Calculated properties

Crystal  Symmetry  Functional  Remark  Result
ordered Mg₂NCl₀.₅I₀.₅  R3̄m  GGA-PBEsol  -  hole eff. mass (directional harmonic avg.) 0.330 m_e; G_H 49.07 GPa; aggregate Young's modulus Y (VRH) 122.0 GPa; second-order elastic constant C11 199.5 GPa; second-order elastic constant C12 44.48 GPa
ordered KMg₀.₅Zn₀.₅AuSe₂  C222  r2SCAN+D3(BJ)  -  hole eff. mass (directional harmonic avg.) 0.436 m_e; highest Gamma-point phonon wavenumber of the calculated cell 304.8 cm^-1
TlGaSSe  R3m  MGGAC  -  hole eff. mass (directional harmonic avg.) 0.372 m_e
Sr₂LuAgF₈  I4/mmm  GGA-PBEsol  doubtful  hole eff. mass (directional harmonic avg.) 6.999 m_e